crystal & case & method & remark & q$_B$(reacting O, TS) from Bader charge analysis [e] & q$_B$(reacting Si, TS) from Bader charge analysis [e] & q$_B$(reacting Hf, TS) from Bader charge analysis [e] & q$_B$(reacting Cl, TS) from Bader charge analysis [e] \\
\hline
non-crystalline SiO$_2$ with 4.1 surface OH groups per square nanometer & reaction O-[C5H13O2Si]* + HfCl4 → O-HfCl3* + [C5H13O2Si]Cl at a full inhibitor layer of trimethoxy(propyl)silane (bound by Si(nPr)(OMe)3 + H* → SiC5H13O2* + CH4O; 2.8 per nm²), less one molecule per cell,, 1.45 nm² cell & r2SCAN+rVV10 & an unconfirmed saddle; one patch of a glass that a learned potential made; the slab has a lower form & -1.62 & 3.10 & 2.54 & -0.70 \\